Computed values

r2SCAN+D4 predicts that Ag₃Al₂Zn₄ (space group No. 12) has a density of states within about 0.4 eV of the Fermi level of 0.292 states/eV per atom.

r2SCAN gives a neutral Y vacancy in MgY2Pt3Ge4 (space group P-4m2) (30-atom cell) a mean outward shift of the defect site's first shell of neighbours of -0.005 Å and a largest shift of a host atom of 0.110 Å.

HSE06 predicts that Cd₂HgS₃ (space group No. 36) has a lattice constant a of 12.52 Å, a lattice constant b of 7.231 Å, a lattice constant c of 6.800 Å, a density of 5.626 g/cm³, a mean distance to the nearest neighbour of 2.550 Å and a mean distance from Cd to its 4 nearest neighbours of 2.549 Å.

HSE06 predicts that a nanosheet of BiGaSb₂Te₆ (space group No. 1) (N = 2 layers) has a theoretical smallest direct gap of 1.063 eV.

HISS predicts that a nanosheet of AsS₂ (space group No. 5) (N = 3 layers) has a theoretical band gap of 3.28 eV.

PBEsol gives Al replacing Ge (site 1 of 2) in Ge₂LaO₈Ta (space group No. 82) (1 of 4 replaced) a theoretical widest gap near the Fermi level of 3.029 eV and a theoretical gap between filled and empty levels of 0.000 eV.

MS-PBEl gives A15 Nb₃Pt (space group No. 223) a density of states within about 0.4 eV of the Fermi level of 1.081 states/eV per atom.

rVV10 predicts that S₇SeVW₃ (space group No. 156) has a density of states within about 0.4 eV of the Fermi level of 0.167 states/eV per atom, a spin polarisation near the Fermi level of -31.08 % and a largest spin moment on one atom of 0.759 μB.

HSE06 gives a (001) film of EuCrO3 (about 8 Å thick, with S for the outermost O) a magnetic moment of 1.80 μB/atom.

r2SCAN+D3(BJ) predicts that Te₈VZr₃ (space group No. 166) (remark: doubtful: the cells may be in different spin or electronic states, so their differences needn't come from the stated change) has a spin polarisation near the Fermi level of 45.52 % and a largest spin moment on one atom of 1.905 μB.

Experimentally, undoped BaAl2O4 (P63) has a band gap of 5.8 eV (approximate). HSE06 predicts that As replacing O (5-fold site) in high-temperature hexagonal barium aluminate (12.5% As doping) has a theoretical widest gap near the Fermi level of 2.213 eV, a theoretical gap between filled and empty levels of 1.306 eV, a net spin moment of the cell of 1 μB and a largest spin moment on one atom of 0.460 μB.

HSE06 gives a (100)-oriented surface of C₅Nb₂Ti₃ (space group No. 12) (4.4 Å thick film) a work function of 4.12 eV.

SCAN+rVV10 gives Mn replacing Ru in FeRu₂Ti₃ (space group No. 123) (12.5% Mn doping) (remark: doubtful: the average over energy may be far from the value at the Fermi level itself, and can even change the other way) a density of states within about 0.4 eV of the Fermi level of 0.253 states/eV per atom.

r2SCAN gives a neutral vacancy on the Ga sublattice (site 1 of 3) in CoGa₄Ni₃Y₂ (space group No. 115) (30-atom host supercell, chemical potentials taken from the elemental phases) a formation energy of 1.75 eV.

r2SCAN predicts that NiO₄V (space group No. 15) has a formation energy of -1.86 eV/atom.

LAK gives Ba2SrMgSi2 (space group Pmc21) (remark: doubtful: it includes the strain energy of another functional's geometry) a formation energy of -0.33 eV/atom.

HSE06 predicts that Zr replacing Au in Au₂Nb (space group No. 191) (3.12% Zr doping) has a density of states within about 0.4 eV of the Fermi level of 0.317 states/eV per atom.

PET-OMat-S (machine-learned potential) gives a neutral vacancy on the B sublattice (3-fold site) in B₄Mn₂Mo (space group No. 71) (35-atom host supercell, chemical potentials taken from the elemental phases) a formation energy of 0.59 eV.

r2SCAN predicts that Mg substituting for Al in B2 NiAl (space group Pm-3m) (1 in 16) has a lattice constant a of 2.869 Å, a mean distance from the doped site to its 8 nearest neighbours of 2.539 Å and a change in volume per atom of 0.873 %.

r2SCAN predicts that IMg₂S₂Te₅Zn₆ (space group No. 8) (middle dopant pair) (remark: doubtful: the reference from which the result counts may be unsound) has an interaction energy of the pair (negative for attraction) of -0.656 eV.

PBEsol predicts that MgRh₂Ta (space group No. 123) has a density of states within about 0.2 eV of the Fermi level of 0.761 states/eV per atom, a mean Fermi velocity of 3.844 10⁵ m/s, a shear modulus (Hill average) of 57.31 GPa, a Young's modulus (Hill average) of 150.8 GPa, an elastic constant C11 of 193.5 GPa and an elastic constant C12 of 98.36 GPa.

r2SCAN+D3(BJ) gives S substituting for N in Sr3NBi (space group P63/mmc) (1 in 6) (remark: doubtful) a substitution energy of -1.25 eV.

PET-OMAD-S (machine-learned potential) gives a (100)-oriented surface of Ir₃Y (space group No. 12) (8.6 Å thick film) a surface energy of 2.03 J/m2.

r2SCAN gives Pt replacing Ag in monoclinic silver carbonate (1 of 12 replaced) (remark: doubtful: the result may have an error that comes from the set-up or the analysis) a mean distance from the doped site to its 3 nearest neighbours of 2.223 Å.